DFT results

When ZnTaVO6 in P1 is calculated with PBEsol (remark: doubtful), the conduction-band effective mass is 4.75 mₑ.